SevenNet-0 (machine-learned potential) predicts that Ti4NbN5 (R-3m) (remark: without LO-TO splitting) has a highest-frequency Γ mode without LO–TO splitting of 610 cm⁻¹.
rev-vdW-DF2 gives Ge2SSe (Pmn2_1, no. 31) (-1.6% isotropic strain within the (010) plane) a unit-cell parameter a of 3.728 angstrom, a cell length b of 10.88 angstrom, a lattice parameter c of 4.283 angstrom, a density of 4.899 g/cm3, a mean nearest-neighbour distance of 2.508 angstrom and a shortest S nearest-neighbour distance of 2.448 angstrom.
MACE-MPA-0+D3(BJ) (machine-learned potential) predicts that Pb3ZrTi2O9 (Pm) (+1.2% biaxial strain in the (001) plane) has a strain energy per atom of 2.260 meV atom⁻¹ and an average in-plane stress (tensile positive) of 2.221 GPa.
DFT-PBEsol gives MgW (Cmmm, no. 65) an average DOS within approximately ±0.2 eV of the Fermi level of 0.531 states/eV per atom.
SevenNet-l3i5 (machine-learned potential) predicts that ScGaAlN3 (Cmmm) has a V/N of 10.1 Å³ per atom.
DFT-PBE gives Zr2InTe3 (P-3m1, no. 164) an average DOS within approximately ±0.2 eV of the Fermi level of 0.475 states/eV per atom.
DFT-PBEsol predicts that sulvanite copper niobium sulfide has a Poisson's ratio from the Hill-averaged bulk and shear moduli of 0.245, a polycrystalline longitudinal elastic wave velocity v_l of 4.410 km/s, a transverse sound velocity v_t of the polycrystalline aggregate of 2.563 km/s and a Θ_D (elastic) of 312.1 K.
GFN1-xTB (tight binding) predicts that In3P2As (C222) (+1.5% uniaxial strain along [010]) has a strain energy per atom of 0.751 meV atom⁻¹ and a uniaxial tensile stress (negative in compression) of 0.613 GPa.
PBE+D3(BJ) predicts that Bi4S3Te3 (Cm) (+1.6% biaxial strain in the (100) plane) has a unit-cell parameter a of 19.06 angstrom, a cell length b of 4.262 angstrom, a lattice parameter c of 7.364 angstrom, a density of 7.364 g/cm3, a mean nearest-neighbour distance of 2.936 angstrom and a shortest Bi nearest-neighbour distance of 2.767 angstrom.
DFT-PBEsol gives IrAgGa6 (P-6m2, no. 187) an average DOS within approximately ±0.2 eV of the Fermi level of 0.396 states/eV per atom.
DFT (LDA) gives aluminum sulfide (Al2S3) (R-3c, no. 167) a calculated band gap of 2.30 eV. Measurements on Al2S3 (α, P61) find a band gap of 4.1 eV (300 K).
DFT-HSE06 gives a two-dimensional structure of arsenic (As) (+2% in-plane uniaxial strain perpendicular to the shortest lattice vector) a calculated band gap of 0.84 eV.
DFT-PBE predicts that Pb2CuWS6 (I4/m, no. 87) (remark: doubtful: it includes the strain energy of another functional's geometry) has an E_form of -0.24 eV per atom.
LAK predicts that Ca2TiSnO6 (P4/mmm, no. 123) (remark: doubtful: it includes the strain energy of another functional's geometry) has an E_form of -2.89 eV per atom.
PBE+D3 predicts that Ga3Al2P2Sb3 (R3m, no. 160) has an E_form of -0.28 eV per atom.
DFT-PBEsol predicts that ErNi4In (F-43m, no. 216) (remark: doubtful) has an E_form of -0.39 eV per atom.